(100) silicon substrate, originally bare with buckled dimers in a p(2×2) pattern, that has taken up 0.8 × 10¹⁴ HBr/cm², recoil ejection of SiBr from the surface, kick along the outward normal to the group SiBr as a whole, which has 3 Si-Si bonds to the surface and whose Si lies 2.09 Å below the highest atom, 1.18 nm² cell at 0 K, one trajectory after a recoil of 17.86 eV | r2SCAN molecular dynamics | outward z-displacement of SiBr at time 74.77 fs 3.51 angstrom | outward z-displacement of SiBr at time 89.33 fs 4.07 angstrom | outward z-displacement of SiBr at time 102.41 fs 4.56 angstrom | outward z-displacement of SiBr at time 115.61 fs 5.04 angstrom